DFT results

[EV93] (110) cubic TiAuCuIn surface (F-43m, cubic), 9.0 Å film: electronic DOS in a window of about ±0.2 eV centered on the Fermi energy = 0.632 states/eV per atom
[r2SCAN+D3(BJ)-ATM] (100) tetragonal Zr₂Ag₃ surface (P4/nmm, tetragonal), 3.5 Å film: electronic DOS in a window of about ±0.2 eV centered on the Fermi energy = 0.864 states/eV per atom
[LDA] AgIn8 (I4/mmm), (100) surface, 9.8 Å film: electronic DOS in a window of about ±0.2 eV centered on the Fermi energy = 0.382 states/eV per atom
[HSE] tetragonal YC2 (I4/mmm), (001) surface, 15.4 Å film: electronic DOS in a window of about ±0.2 eV centered on the Fermi energy = 0.277 states/eV per atom
[rev-vdW-DF2] monoclinic PtTa₂S₂Se₄ (C2/m, monoclinic), free-standing 2D crystal, 1 layer: electronic DOS in a window of about ±0.2 eV centered on the Fermi energy = 0.170 states/eV per atom
[GGA-PBEsol] (001) tetragonal NbPt₈ surface (I4/mmm, tetragonal), 3.9 Å film: electronic DOS in a window of about ±0.2 eV centered on the Fermi energy = 1.149 states/eV per atom
[r2SCAN+rVV10] (10-11) rhombohedral Ni₂AuSn₄ surface (R-3m, rhombohedral), 3.6 Å film (remark: doubtful): electronic DOS in a window of about ±0.2 eV centered on the Fermi energy = 0.751 states/eV per atom
[r2SCAN+SOC] (001) orthorhombic Pd₂B surface (Pnnm, orthorhombic), 6.2 Å film (remark: doubtful): electronic DOS in a window of about ±0.2 eV centered on the Fermi energy = 0.415 states/eV per atom
[HSE] (11-20) trigonal La₃N₂S surface (P-3m1, trigonal), 5.7 Å film: electronic DOS in a window of about ±0.2 eV centered on the Fermi energy = 0.447 states/eV per atom
[r²SCAN] (001) triclinic InSnSe₃ surface (P-1, triclinic), 14.4 Å film: electronic DOS in a window of about ±0.2 eV centered on the Fermi energy = 0.270 states/eV per atom
[r²SCAN] (110) tetragonal MnFe₃PtNi₃ surface (P4mm, tetragonal), 9.2 Å film: electronic DOS in a window of about ±0.2 eV centered on the Fermi energy = 0.604 states/eV per atom, spin polarisation near the Fermi level = -49.13 %, largest on-site spin moment = 4.192 μB
[GGA-PBEsol] (100) tetragonal TiNi₅Cu₂ surface (I4/mmm, tetragonal), 5.4 Å film: electronic DOS in a window of about ±0.2 eV centered on the Fermi energy = 0.936 states/eV per atom
[GGA-PBEsol] orthorhombic BaAuGe₂ (Cmcm, orthorhombic): electronic DOS in a window of about ±0.2 eV centered on the Fermi energy = 0.403 states/eV per atom
[r²SCAN] (110) tetragonal MnFe₂PdNi₂ surface (P4mm, tetragonal), 7.4 Å film: electronic DOS in a window of about ±0.2 eV centered on the Fermi energy = 0.641 states/eV per atom, spin polarisation near the Fermi level = -51.58 %, largest on-site spin moment = 4.184 μB
[SCAN+rVV10] MgScCu2, (10-10) film, about 11 Å thick (on the ordered crystal's own axes): electronic DOS in a window of about ±0.2 eV centered on the Fermi energy = 0.665 states/eV per atom
[HSEsol] MgZrSb, (100) surface slab, about 11 Å thick (on the ordered crystal's own axes), with In for the outermost Mg: electronic DOS in a window of about ±0.2 eV centered on the Fermi energy = 0.407 states/eV per atom
[WC] (110) monoclinic V₈AlGe₂ surface (C2/m, monoclinic), 7.9 Å film: electronic DOS in a window of about ±0.2 eV centered on the Fermi energy = 1.122 states/eV per atom
[r2SCAN+SOC] (10-10) trigonal IrPd₂Te₆ surface (P-31m, trigonal), 12.3 Å film: electronic DOS in a window of about ±0.2 eV centered on the Fermi energy = 0.533 states/eV per atom
[HSE] (100) tetragonal ScCoC₂ surface (P4/nmm, tetragonal), 8.3 Å film: electronic DOS in a window of about ±0.2 eV centered on the Fermi energy = 0.149 states/eV per atom
[BLYP] CuZrP2 (P4/nmm): electronic DOS in a window of about ±0.2 eV centered on the Fermi energy = 0.331 states/eV per atom
[AM05] (11-20) trigonal ZrMo₂SiC₄ surface (P3m1, trigonal), 8.5 Å film: electronic DOS in a window of about ±0.2 eV centered on the Fermi energy = 0.484 states/eV per atom
[r²SCAN] (101) tetragonal ScMn₂Ga₄ surface (I4/mmm, tetragonal), 4.0 Å film: electronic DOS in a window of about ±0.2 eV centered on the Fermi energy = 0.536 states/eV per atom, spin polarisation near the Fermi level = 8.05 %, largest on-site spin moment = 4.054 μB
[r2SCAN+D3(BJ)] MgZn6Ga2 (Immm), (010) surface, 14.9 Å film: electronic DOS in a window of about ±0.2 eV centered on the Fermi energy = 0.276 states/eV per atom
[LDA] (101) tetragonal NiGe₄ surface (P4/nbm, tetragonal), 7.6 Å film (remark: doubtful): electronic DOS in a window of about ±0.2 eV centered on the Fermi energy = 0.310 states/eV per atom